Computed values

Mn₃SnTe₄ (space group R3̄m); r2SCAN+rVV10; total magnetic moment per atom 0.0 μ_B/atom